Zr–O bond breaking mediated by two HF in the ZrO₂ model compound Zr(OH)₃-OZr(OH)₃ in water, via initial addition of the incoming ligand to the metal, 1 M etchant as a preformed complex, 3 added explicit waters; ωB97M-V/SMD//B3LYP-D4 (remark: this method missed its lab check; the vibrations don't confirm a saddle; includes the metal's uptake of water; the metal may hold too few waters; forms with a further bridge, which can be much lower, were left out); electronic energy of the second transition state relative to the separated reactants (H transfer): -191.7 kJ/mol